Calculated properties

r2SCAN-D4/SMD//B3LYP-D4 gives the aqueous reaction between the OH⁻ anion and Ge(OH)₃-H that breaks the Ge–H bond (extra explicit waters: 3, etchant: 1 M, mechanism: associative) (remark: this method missed its lab check) a Gibbs free energy of the reactant complex relative to the separated reactants at 25 °C of -3.1 kJ/mol, a Gibbs free energy of the first transition state (Ge-O bond formation and H transfer) relative to the separated reactants at 25 °C of 20.6 kJ/mol, a free-energy difference at 25 °C (first intermediate, an adduct, minus separated reactants) of 2.1 kJ/mol, a Gibbs free energy of TS2 (Ge–H bond cleavage) relative to the separated reactants at 25 °C of 77.5 kJ/mol, a G(INT2) − G(separated reactants) at 25 °C (bond broken, new group on the center) of 67.0 kJ/mol and a ΔG(separated reactants → H-transfer TS3) at 25 °C of 64.8 kJ/mol. PBE0-D3(BJ)/SMD//B3LYP-D4 predicts that Si-Si oxidation in the SiH(SiH₃)₂-SiH₃ silicon cluster model by HOCl(aq) (3 additional explicit water molecules, 1 M etchant, single-step oxidation) (remark: this method missed its lab check) has a Gibbs free energy of the reactant complex relative to the separated reactants at 25 °C of 30.1 kJ/mol, a Gibbs energy of the transition state relative to the separated reactants (2 Si-O bonds form, Si-Si breaks and O-Cl breaks, 25 °C) of 91.4 kJ/mol and a ΔG of the product complex vs. separated reactants (25 °C) of -365.7 kJ/mol. ωB97M-V/SMD//B3LYP-D4 predicts that the aqueous oxidation of the Ge-Ge bond of GeH2(GeH3)-GeH3 (a cluster model of germanium) by H2O2 with H3O⁺ (one-step oxidation mechanism, with 3 additional explicit waters, etchant as a preformed complex at 1 M) (remark: this method missed its lab check) has a Gibbs free energy of the reactant complex relative to the separated reactants at 25 °C of 19.2 kJ/mol and a ΔG of the product complex vs. separated reactants (25 °C) of -343.9 kJ/mol. ωB97M-V/C-PCM//B3LYP-D4 gives the breaking of the Si-O bond in a cluster model of SiO₂, SiF₃-OSi(OSiH₃)₃, on reaction with F⁻ in the aqueous phase (extra explicit waters: 3, etchant: 1 M, mechanism: associative) (remark: this method missed its lab check) a Gibbs free energy of the reactant complex relative to the separated reactants at 25 °C of 26.6 kJ/mol, a free-energy difference at 25 °C (first intermediate, an adduct, minus separated reactants) of -39.9 kJ/mol, a ΔG of TS2 vs. separated reactants (Si–O formation, 25 °C) of -22.2 kJ/mol, a Gibbs free energy of the second intermediate (adduct) relative to the separated reactants at 25 °C of -42.9 kJ/mol, a G(TS3, 3 H transfers) − ΣG(isolated reactants) at 25 °C of 0.3 kJ/mol and a free energy of adduct intermediate IM3 with respect to the isolated reactants at 25 °C of -19.3 kJ/mol.